Calculated properties

## V6RhCo (space group Pm-3)
r²SCAN results
formation energy: -0.26 eV per atom